Simulation summary

Calculations on Zr6AuAg (I4/mmm) with PET-OMat-S (machine-learned potential) yield an incompressibility of 100 GPa.

With r2SCAN+D3(BJ)-ATM, we obtain for a neutral Sr interstitial in Sr2MgAu3Al4 (P-4m2) (30-atom cell) a D(E) averaged from about 0.4 eV below to about 0.4 eV above E_F of 0.403 states/eV per atom.

Calculations on a HgCd4SeTe4(100) slab (Imm2) (9.1 Å thick film) with PBEsol yield an EA of 4.07 eV.

Calculations on a RhFe5(100) slab (C2/m) (12.9 Å thick film) with PBEsol yield a WF of 4.03 eV.

Calculations on Zn3Sr2O5 (Immm) with PBEsol yield a wavenumber of the lowest-lying optical phonon at the Brillouin zone centre (negative if imaginary) of -65.42 cm^-1.

With r2SCAN+rVV10, we obtain for a 2D slab of InClBr2 (P1) (1L) a cleavage energy of 0.18 J m-2.

With PBEsol, we obtain for a ScYO4(010) slab (Cm) (7.1 Å thick film) a calculated smallest direct gap of 2.930 eV.

With PET-MAD-S 1.6 (machine-learned potential), we obtain for a Pd2Te(001) slab (I4/mmm) (12.3 Å thick film) a specific surface energy of 1.06 J m-2.

Calculations on Ni7Zn (Fm-3m) with PBEsol yield a unit-cell parameter a of 6.975 angstrom.

With PBEsol, we obtain for the neutral Ga vacancy (V_{Ga}) in Ga2Zn2Pt2Mg (R-3m) (relative to the pure elements, supercell of 28 atoms) an E_form of 1.39 eV.

Calculations on a 2D slab of AlNi5Se2 with SCAN+rVV10 yield a D(E) averaged from about 0.4 eV below to about 0.4 eV above E_F of 0.480 states/eV per atom.

Calculations on a Te substitutional on Br (Te_{Br}) in BiAgCs2Br6 (I4/mmm) (substituted fraction x = 1/18) with LAK (remark: doubtful: it includes the strain energy of another functional's geometry) yield a substitution energy E_sub of 2.53 eV.